Formula & Space group & Case & Theory & Remark & Result & lab value \\
\hline
AlCdSbSe & R3m & - & r²SCAN & without LO-TO splitting & highest zone-center phonon frequency 342 cm⁻¹ & - \\
BrI2 & C2 & uniaxial strain ∥ [010]: +3% & LDA & without LO-TO splitting & highest zone-center phonon frequency 174 cm⁻¹ & - \\
LiHfNO & P-6m2 & - & PBEsol & - & elastic constant C13 63.78 GPa; elastic constant C33 506.5 GPa; elastic constant C44 102.0 GPa; Poisson's ratio (Hill average) 0.326 & - \\
intermetallic Hf2Mo & Cmcm & [010] axis strained by +2%, remaining dimensions unchanged & WC & - & density of states within about 0.2 eV of the Fermi level 1.167 states/eV per atom & - \\
scandium indium nitride Sc2InN3 & Immm & - & LDA & - & volume 11 Å³ per atom & - \\
geikielite (MgO3Ti) & R-3 & +3% (11-20) biaxial strain & HSE06+BSE & - & binding energy of the lowest direct exciton 0.913 eV; energy of the lowest bright exciton 4.234 eV; refractive index at 589 nm with excitons 2.224 & unstrained MgO3Ti (geikielite (hexagonal), R-3): refractive index = 2.19 (mean index) \\
lithium cadmium gallium sulfide LiCd2GaS4 & I-42m & -1.5% (001) biaxial strain & r²SCAN & without LO-TO splitting & highest zone-center phonon frequency 351 cm⁻¹ & - \\
hafnium selenide HfSe3 & P2_1/m & sheared by +1.5% between the [100] and [010] axes & r2SCAN+D3(BJ) & - & lowest optical phonon at the zone centre (negative if imaginary) 49.40 cm⁻¹ & - \\
intermetallic HfPtAg2 & I4/mmm & - & LDA & - & volume 16 Å³ per atom & - \\
intermetallic Nb3W & Pm-3n & sheared by +2.25% between the [001] and [110] axes & PBEsol & without LO-TO splitting & highest zone-center phonon frequency 258 cm⁻¹ & - \\
HgZnGe2Bi4 & I-4 & - & HSE06 & - & volume 33 Å³ per atom & - \\
intermetallic Zr2Sn & I4/mmm & - & PBEsol & without LO-TO splitting & highest zone-center phonon frequency 196 cm⁻¹ & - \\
intermetallic Ti2CuAl5 & P4/mmm & - & PET-OMAD-S (machine-learned potential) & without LO-TO splitting & highest zone-center phonon frequency 343 cm⁻¹ & - \\
NSiTi2 & R3m & - & PBEsol & - & volume 12 Å³ per atom & - \\
calcium rhodium platinum boride Ca2Rh3Pt2B4 & Fmmm & - & BEEF-vdW & - & theoretical band gap 0.0 eV & - \\
AsBaF & Cmcm & - & HSE06 & - & volume 24 Å³ per atom & - \\